crystal & space group & case & theory & remark & result \\
\hline
LiBi$_{2}$NbSe$_{6}$ & C2/m & - & r2SCANh & - & theoretical minimum vertical band gap 1.034 eV \\
NaBa$_{4}$Ta$_{3}$O$_{12}$ & Im-3m & +1.5% shear strain between [110] and [001] & HSE06 hybrid DFT & doubtful & hole eff. mass (directional harmonic avg.) 0.975 mₑ \\
L12 TiNi$_{3}$ & - & - & DFT-LDA & doubtful: the average over energy may be far from the value at the Fermi level itself, and can even change the other way & electronic density of states near the Fermi level (within about 0.2 eV) 0.511 states/eV per atom \\
Zr4P3O & Cmmm & +1.2% shear strain between [001] and [010] & PET-OMat-S (machine-learned potential) & - & strain energy 0.310 meV atom⁻¹; τ$_{shear}$ 0.502 GPa \\
Mg$_{2}$CdZn$_{2}$Te$_{5}$ & I-4m2 & - & PET-MAD-S 1.6 (machine-learned potential) & - & G$_{Hill}$ 16.99 GPa; Hill-averaged Young's modulus 44.64 GPa; c$_{11}$ 67.28 GPa; c$_{12}$ 18.89 GPa; c$_{13}$ 32.74 GPa; c$_{33}$ 56.60 GPa \\
In$_{3}$S$_{4}$ & Cmmm & - & DFT (PBEsol) & - & electronic density of states near the Fermi level (within about 0.2 eV) 0.135 states/eV per atom \\
In2AlGaTe4 & Cm & - & PET-OMAD-S (machine-learned potential) & - & E$_{form}$ -0.28 eV atom⁻¹ \\
CrGeAl$_{2}$ & I4/mmm & - & MS-B86bl & - & electronic density of states near the Fermi level (within about 0.4 eV) 0.457 states/eV per atom; largest atomic spin magnetic moment 2.516 Bohr magnetons \\
Au4InSn2Sb & Pmm2 & - & r2SCAN+rVV10 & - & volume 21.6 Å³ per atom \\
CrCo5 & P-62m & - & DFT-LDA & doubtful & electronic density of states near the Fermi level (within about 0.2 eV) 1.206 states/eV per atom; spin polarisation in the vicinity of the Fermi level -25.40 %; largest atomic spin magnetic moment 1.359 Bohr magnetons \\
Fe$_{2}$Cu$_{4}$SeS$_{3}$ & Cm & - & PET-OMat-S (machine-learned potential) & - & E$_{form}$ -0.15 eV atom⁻¹ \\
YBiO$_{2}$Se & Cmcm & -1.2% biaxial strain in the (100) plane & HSE06 hybrid DFT & - & longest center-to-vertex distance in the O coordination polyhedron 2.258 Å; (100) out-of-plane strain 0.648 % \\
Lu$_{3}$ScGe$_{4}$ & Cm & - & r2SCAN meta-GGA & - & unit cell dimension a 8.239 Å; b-axis length 7.687 Å; lattice parameter c 5.573 Å; crystal density 8.712 g/cm3; mean NN distance 2.743 Å; β (conventional cell) 111.7 ° \\
YGaCu$_{2}$O$_{2}$Se$_{2}$ & P4mm & - & MACE-MPA-0 (machine-learned potential) & - & volume 17.7 Å³ per atom \\
MgCu$_{2}$SiS$_{4}$ & Pmn2$_{1}$ & +1.5% biaxial strain in the (100) plane & HSE06 hybrid DFT & - & longest center-to-vertex distance in the Mg coordination polyhedron 2.484 Å; (100) out-of-plane strain -1.348 % \\
RhCu$_{2}$ & Cmcm & - & MACE-MPA-0 (machine-learned potential) & - & G$_{Hill}$ 48.24 GPa; Hill-averaged Young's modulus 131.2 GPa; Voigt-Reuss-Hill Poisson ratio ν$_{VRH}$ 0.359; longitudinal sound velocity v$_{l}$ (polycrystalline) 4.706 km/s; polycrystalline transverse sound velocity 2.204 km/s; elastic Debye temperature θ$_{D}$ 315.7 K \\
VCoGe2 & P4/nmm & -0.5% biaxial strain in the (001) plane & MS1 & - & electronic density of states near the Fermi level (within about 0.2 eV) 0.646 states/eV per atom \\
ErIrSi$_{3}$ & I4mm & -1.6% uniaxial strain along [001] & r2SCAN meta-GGA & - & magnetic moment per atom 0.52 Bohr magnetons per atom \\
Ti2Ir2CoCuAl2 & P-4m2 & spins 120° spiral & DFT (PBEsol) & - & electronic density of states near the Fermi level (within about 0.4 eV) 0.581 states/eV per atom; largest atomic spin magnetic moment 0.987 Bohr magnetons; energy referenced to the solution from a parallel initial spin alignment 20.86 meV per Co atom \\
ScTeCl & - & free-standing 2D crystal & DFT (PBEsol) & doubtful & VBM depth below vacuum 5.40 eV \\
Mg2Ge5ZnO8 & P4mm & at 0.5 GPa & B3LYP & - & theoretical E$_{g}$ 1.76 eV \\
MnSiN$_{2}$ (manganese silicon nitride) & P6$_{3}$/mmc & - & MS2 & not the ground state & magnetic moment per atom 0.75 Bohr magnetons per atom \\
In$_{4}$AlP$_{2}$Sb$_{3}$ & C2 & - & optB88-vdW & doubtful: it includes the strain energy of another functional's geometry & E$_{form}$ 0.10 eV atom⁻¹ \\
ordered Mg$_{0.5}$Cd$_{0.5}$Se & P-4m2 & - & MACE-MPA-0 (machine-learned potential) & - & bulk modulus B 43 GPa \\
Mo$_{2}$CoGe & F-43m & - & DFT (PBEsol) & - & E$_{form}$ 0.09 eV atom⁻¹ \\
Ti$_{2}$Ag$_{3}$ & I4/mmm & - & PBEsol+DMFT & - & long-time d-shell moment in the paramagnet (maximum over sites) 0.663 Bohr magnetons; highest instantaneous on-site magnetic moment of the d electrons 1.792 Bohr magnetons; ratio of the quasiparticle effective mass to the band mass 1.631 \\
V6PdPt & Pm-3 & - & DFT (PBEsol) & - & min. optical phonon freq. at Γ (imag. as negative) 95.20 cm-1 \\
tetragonal lanthanum vanadate & - & -2% uniaxial strain along [100] & DFT (PBEsol) & - & strain energy 3.597 meV atom⁻¹; uniaxial stress (+ tensile, − compressive) -3.820 GPa \\
Pb$_{4}$CdSe$_{5}$ & I4/mmm & - & r2SCAN meta-GGA & - & strong-absorption edge at α = 10 × 10⁴ cm⁻¹ 1.775 eV; reflectance at 589 nm 48.02 %; n(589 nm) 5.255; extinction coefficient k at 589 nm 1.145; n(193 nm) 1.003; extinction coefficient k at 193 nm 1.490 \\
BaCF & C2/m & - & DFT-LDA & - & theoretical E$_{g}$ 3.13 eV \\
Ir$_{2}$RhCo$_{4}$Ni & P4/mmm & - & DFT (PBEsol) & - & bulk modulus B 243 GPa \\
DyAgCu$_{3}$Au & R3m & - & r2SCAN meta-GGA & - & spin polarisation in the vicinity of the Fermi level -41.66 %; largest atomic spin magnetic moment 4.662 Bohr magnetons \\